Si-terminated fluorite NiSi2(111) under a thin melt-quenched SiO2 layer, 40 added atoms per nm², averaged over 2 structures, slab cut so its surface layer lies 0.78 Å above the subsurface (Ni) layer, lateral cell area 151 Å² by r²SCAN (remark: a learned potential made the layer) => mean Ni–Si bond distance across the interface between added atoms and substrate 2.49 Å, mean Si–O bond distance across the interface between added atoms and substrate 1.71 Å, mean Si–Si bond distance between adsorbed atoms and the substrate 2.47 Å